DFT results

r2SCAN on HSE06 geometries predicts that Be replacing Ga in gallium nitride (S = 1/2 center, net charge 0, symmetry ~C3v) has a net spin on all the Be atoms of 0.00 electrons, a net spin on all the Ga atoms of -0.02 electrons and a net spin on all the N atoms of 1.02 electrons.
r2SCAN on HSE06 geometries gives Re replacing Si in zinc blende SiGe (an ordered alloy, charge +1, spin 1, about Td symmetry, nucleus: Re with 4 Ge at 2.46 Å, part of the defect and with the most spin) a net spin on the atom (in its Voronoi cell) of 1.743 electrons.
HSE06 on r2SCAN+rVV10 geometries gives Sb2Te3 [R-3m] (tetradymite structure, in tension along [10-10], other stresses relaxed) (remark: past the first instability in r2SCAN+rVV10; on a coarse k-mesh that may miss the band edges) a band gap (at r2SCAN+rVV10's highest stress) of 0.00 eV.
HSE06 on r2SCAN geometries predicts that a Ga atom (with a share of the trapped electrons; neighbours O at 1.86, 1.93 and 2.02 Å; nearest metal Zn at 2.50 Å; 3.48 Å from the defect) at interstitial H (charge -1; as a hydroxyl; nearest metals Zn at 2.4 Å, Zn at 2.4 Å, Zn at 2.6 Å, Zn at 2.7 Å and Zn at 3.2 Å) in amorphous Ga-Zn oxide (Ga:Zn = 1:1) (remark: such values missed their lab check; a learned potential made the glass; metals trap two of the electrons; includes a lasting rearrangement of the glass) has a quadrupole coupling C_Q of ⁷¹Ga of -31.1 MHz and a field-gradient asymmetry η of 0.64.
ωB97X-D3(BJ) gives gaseous W(CH3)5Cl a dipole moment of 1.70 D.
HSE06 ΔSCF on r2SCAN+rVV10 geometries gives a Cl atom (bonded to Si of the surface; one of 2 alike) of reacted MoCl5 (split into Cl3Mo (on Si) and 2 × Cl (on Si)) on bare Si(100), with buckled dimers (p(2×2)) (coverage 0.85 per nm²) (remark: not checked against measurements; other products may be lower) a core-level Cl 2p3/2 binding-energy shift (relative to Cl bonded to H in gaseous HCl) of -3.42 eV.
rev-vdW-DF2//r2SCAN+rVV10 gives the reaction Hf* + 4 Cl* + 2 H2O(g) → Hf vacancy + HfCl2(OH)2(g) + 2 HCl(g) at a top Hf atom (originally bonded to 4 O and 3 Cl) on chlorinated monoclinic HfO2(-111) surface at a Cl coverage of 9.2 nm⁻² (1.31 nm² slab cell) (remark: r2SCAN+rVV10 missed its lab check on which materials etch; includes the strain of a crowded layer; may include a rearrangement of the surface) an overall reaction energy per atom removed of 1.29 eV.
r2SCAN ΔSCF predicts that an O atom (neighbours Ga at 1.86 Å (which has 3 O), In at 2.01 Å (4 O), In at 2.15 Å (5 O); 2.48 Å from the defect) at an O vacancy holding one H (charge +1; as H on metal; the missing O was bonded to 2 In, 1 Ga and 1 Zn; nearest metals Ga at 1.9 Å, In at 2.3 Å, Zn at 2.5 Å, In at 2.7 Å and In at 3.9 Å) in a-In–Ga–Zn–O with cation ratio In:Ga:Zn = 4:1:1 (remark: not checked against measurements; a learned potential made the glass; without the cell's charged background, about 0.2 eV higher per unit of positive charge) has a core-level O 1s binding-energy shift (relative to its element's mean in the defect-free film) of 0.51 eV.
LAK + Landauer transport predicts that the hydrogen-containing Σ = 5 (001) twist boundary in face-centred cubic Ir (interstitial occupancy, solute areal density of 1.35×10¹⁴ cm⁻²) (remark: the same calculation in r2SCAN missed its lab check on pure metals' clean boundaries; may not be converged) has a specific resistance added to the clean boundary's of 0.015 fΩ m², a specific resistance of 0.638 fΩ m², a mean electron reflection probability of 56.0 % and a Landauer conductance per area of 0.8770 ×10¹⁵ S/m².
DFT-HSE06 gives La replacing Zr complexed with Ti replacing Hf in HZO [Pc, No. 7] (polar orthorhombic phase, Hf and Zr in alternate (001) planes, charge 0, spin 1/2, about C1 symmetry, nucleus: La with 8 O at 2.31 to 2.82 Å, part of the defect, 4.44 Å from the atom with the most spin) (remark: a lower, rearranged state exists; the isotropic part lacks core polarization) an isotropic ¹³⁹La hyperfine coupling a of 65.2 MHz and an axial ¹³⁹La hyperfine coupling b (A∥ = a + 2b) of 26.4 MHz.
HISS gives Ni at an interstitial site in alpha-alumina [R-3c, No. 167] (total spin moment of 2 μB in the +2 charge state and 1 μB in the +1 charge state) (remark: such values missed their lab check) an emission width at 0 K (electron capture at charge +2) of 0.82 eV and an emission width at 0 K (hole capture at charge +1) of 0.83 eV.
DD-RSH-CAM gives O replacing P in GaAl3P4 [P-43m, No. 215] (atomically ordered alloy) (remark: a charge may not be stable; this method missed its lab check on levels) an emission width at 300 K (hole capture at charge 0) of 0.42 eV.
r2SCAN+rVV10 predicts that Al,Ta-codoped polar orthorhombic HfO2 (Pca2₁) with 6.25% Al and 6.25% Ta on the cation sites (coherent with the (001) plane of the polar phase at +2% biaxial strain, in its own most stable orientation, one SQS supercell (Hf28Al2Ta2O64)) (remark: not checked against measurements) has an energy relative to the monoclinic film of 59.6 meV per formula unit.
DFT-r2SCAN predicts that InP (F-43m) with Sn replacing 3.12% of the P atoms (6.1×10²⁰ cm⁻³) (ordered array of charge-neutral dopants, undoped lattice constants from r2SCAN+rVV10) (remark: not checked against measurements) has a mean linear lattice strain if the cell were freed of 0.347 %, a linear lattice strain per dopant density of 5.67 Å³ and a calculated change in the band gap from the dopants' lattice strain alone of -0.061 eV.
r2SCAN with half a core hole gives an O atom (neighbours Ga at 1.88 Å (which has 4 O), Ga at 1.98 Å (4 O), In at 2.04 Å (5 O)) in reduced-density amorphous InGaZnO4 (ρ = 5.53 g cm⁻³) (quenched structure 6, no defects, broadening of 1 eV, energy axis shifted so the ZnO peak matches experiment) (remark: such values missed their lab check; a learned potential made the glass) an onset of the O K-edge absorption (where the cross-section reaches 0.25 Mb) of 531.80 eV, a centroid of the O K-edge absorption (over 528 to 548 eV) of 539.01 eV, a peak energy of the O K-edge absorption (1st of 3 peaks) of 534.6 eV, a peak energy of the O K-edge absorption (2nd of 3 peaks) of 539.5 eV and a peak energy of the O K-edge absorption (3rd of 3 peaks) of 545.2 eV.
DFT-HSE06 predicts that an N vacancy near the interface of Si3N4 on GaN(1-100) (1.6 Å into the GaN from interface 2, at a site bonded to 4 Ga) (remark: one site in one model; not converged with the cell's size; this method missed its lab check) has a mass-weighted displacement ΔQ between the charge states (+3/+1) of 8.1 amu^½ Å.